When MnFe4SiB2 (I4/mcm) is calculated with r²SCAN, the ΔH_f is -0.28 eV/atom.

When BaSr4O5 (R-3m) is calculated with r²SCAN+rVV10, the ΔH_f is -2.99 eV/atom.

We ran HSE on ordered Ga0.2Al0.8Sb (R3m) and found that its ΔH_f is -0.28 eV/atom.

We ran optB86b-vdW on SrCaPb (Pnma) and found that its ΔH_f is -0.64 eV/atom.

When PrGa4 (Imma) is calculated with r²SCAN, the ΔH_f is -0.47 eV/atom.

When SrIrSn2 (Cmcm) (NM calculation) is calculated with r²SCAN+rVV10, the ΔH_f is -0.63 eV/atom.

When Bi2O2(SO3) (P1) is calculated with r²SCAN, the ΔH_f is -1.31 eV/atom.

When Ba4CaCu2O6(CO3) (Pmm2) is calculated with r²SCAN+U+rVV10, the ΔH_f is -2.36 eV/atom.

When Hf2Bi (I4/mmm) is calculated with r²SCAN+rVV10, the ΔH_f is -0.16 eV/atom.

When MnFe6Ge (Cmmm) is calculated with r²SCAN, the ΔH_f is 0.02 eV/atom.

We ran r²SCAN+rVV10 on InGeS3 (P-31m) and found that its ΔH_f is -0.57 eV/atom.

We ran r²SCAN on SrWN3 (C2/m) and found that its ΔH_f is -0.80 eV/atom.

We ran r²SCAN+rVV10 on Li2Sr2Zn (Immm) and found that its ΔH_f is -0.02 eV/atom.

When CaFeTeO6 (C2) is calculated with r²SCAN+U, the ΔH_f is -1.82 eV/atom.

When WMo2O6 (P21/c) is calculated with HSE, the ΔH_f is -1.90 eV/atom.

We ran r²SCAN on Sr2La2Cr3MoO12 (C2/m) and found that its ΔH_f is -2.97 eV/atom.